[HSE] ordered Mg0.5Zn0.5O in P3m1, manganese-for-zinc substitution (site 3 of 3), 16.7% Mn (remark: doubtful: the step to a band edge, which was taken from another method's bands, may not hold here): calculated max. energy gap near E_F = 0.302 eV, calculated highest occupied to lowest unoccupied eigenvalue gap = 0.302 eV [experiment: Mg0.5Zn0.5O (alloy): band gap = 4.5 eV (film, metastable solid solution)]
[PBE+D3(BJ)] BiSb2ScTe6 in Pm, atomically thin sheet, 2 layers (remark: doubtful): E_vac − E_VBM = 5.32 eV
[GGA-PBE] Mo3S5Se, atomically thin sheet (remark: doubtful): E_vac − E_VBM = 5.95 eV
[PBE0] ordered Ge0.25Si0.75O2 in Pmmm, neutral oxygen interstitial, 36-atom cell: calculated max. energy gap near E_F = 6.523 eV, calculated highest occupied to lowest unoccupied eigenvalue gap = 6.523 eV
[GGA-PBEsol] Ga3B3As5N in P31m: effective mass of electrons = 0.36 m0
[PBE+D3(BJ)] SSeW in R3m, atomically thin sheet, 2 layers: cleavage energy = 0.63 J m-2
[GGA-PBE] L11 CuPt in R-3m, neutral platinum vacancy, 32-atom cell: DOS within ~0.4 eV of E_F = 0.561 states/eV per atom
[PET-OMat-S+D3(BJ) (machine-learned potential)] B3N2P in Imm2: V/N = 7.6 Å^3/atom